With DFT-PBE, we obtain for ordered Al0.5Ga0.5N (space group Pmc21, no. 26) (superlattice, 1/1 stacking) an average distance d_avg from Al to the 4 nearest atoms of 1.907 Å. With DFT-PBEsol, we obtain for Ga2AlInAs2Sb2 (space group Pm) (3 + 3 superlattice) an average distance d_avg from Al to the 4 nearest atoms of 2.548 Å and an average distance d_avg from In to the 4 nearest atoms of 2.688 Å. Calculations on AlGaAsP (space group Pmm2) (2 + 2 superlattice) with DFT-PBE yield an average distance d_avg from Al to the 4 nearest atoms of 2.446 Å. With DFT-PBE, we obtain for Ga2ScAlAs4 (space group Pc) (2 + 2 superlattice) an average distance d_avg from Al to the 4 nearest atoms of 2.482 Å and an average distance d_avg from Sc to the 4 nearest atoms of 2.625 Å. With DFT-PBE, we obtain for AlInGaSb3 (space group Pmn21, no. 31) (superlattice, 2/2 stacking) an average distance d_avg from Al to the 4 nearest atoms of 2.712 Å.